Simulation summary

crystal & space group & system & functional & remark & result \\
\hline
manganese molybdenum hydride MnMoH & P3m1 & - & PET-OMat-S (machine-learned potential) & - & bulk modulus B_0 197 GPa \\
NaBa4Bi3O & I4/mcm & +2% uniaxial strain along [001] & DFT (PBEsol) & doubtful: the gap is so narrow that the bands may be inverted & reciprocal of the direction-averaged inverse hole effective mass 0.553 mₑ \\
Si7C6Ge & R3m & at 6 GPa & rev-vdW-DF2 & - & a 3.037 Å; unit-cell edge length c 60.20 Å; crystallographic density D_x 3.537 g/cm3; average nearest-neighbor distance 1.909 Å; min. Ge–1NN distance 2.469 Å; longest Ge bond length in the first coordination shell 2.469 Å \\
Zr3N2O3 & Cmc21 & - & DFT (PBEsol) & - & calculated electronic band gap 2.8 eV \\
LuGaPb intermetallic & Imma & - & r²SCAN+rVV10 & doubtful: it includes the strain energy of another functional's geometry & formation energy -0.2 eV/atom \\
L12 Rh3Ta & - & - & DFT (PBE) & - & near-Fermi-level density of states (DOS, window half-width ≈ 0.2 eV) 0.560 states/eV per atom; mean carrier speed at the Fermi energy 5.094 10⁵ m/s; Voigt–Reuss–Hill shear modulus 152.9 GPa; Hill-averaged Young's modulus 384.5 GPa; C11 412.8 GPa; C12 189.3 GPa \\
BaCo2Bi2O & P4/mmm & -0.75% biaxial strain in the (001) plane & MACE-MPA-0 (machine-learned potential) & - & energy difference ΔE with respect to the unstrained lattice 0.826 meV/atom; avg. in-plane stress (+ = tension) -0.714 GPa \\
W2CoAl5 & P4/mmm & - & MACE-MPA-0 (machine-learned potential) & - & formation energy -0.1 eV/atom \\
orthorhombic ZnSiN2 & Pna21 & +0.5% isotropic strain within the (001) plane & PBE+D3(BJ)+U & - & reciprocal of the direction-averaged inverse hole effective mass 1.203 mₑ; energy difference ΔE with respect to the unstrained lattice 0.661 meV/atom; avg. in-plane stress (+ = tension) 2.306 GPa \\
Ca3CTe & Pm-3m & uniaxial strain ε = -2.25% along [001] & RPBE & without LO-TO splitting & maximum zone-center phonon frequency (no LO-TO splitting) 371 1/cm \\
SnGeSe2 & - & two-dimensional (2D) nanosheet & PBEsol+SOC & - & electron band mass 0.15 mₑ \\
lithium tantalum niobium oxide Li2TaNbO6 & C2 & - & DFT (PBE) & - & volume 13 A^3/atom \\
Pb2SbF & P4/mmm & - & SevenNet-0 (machine-learned potential) & without LO-TO splitting & maximum zone-center phonon frequency (no LO-TO splitting) 88 1/cm \\
indium gallium phosphide In2Ga3P5 & R3m & -1.5% isotropic strain within the (0001) plane & PET-OMat-S (machine-learned potential) & - & energy difference ΔE with respect to the unstrained lattice 4.824 meV/atom; avg. in-plane stress (+ = tension) -2.302 GPa \\
GeBi3SbS7 & P3m1 & - & HSE06@PBE & - & calculated min. direct gap 1.121 eV \\
magnesium lanthanum scandium oxide MgLaScO4 & I4mm & - & r2SCAN meta-GGA & - & formation energy -3.3 eV/atom \\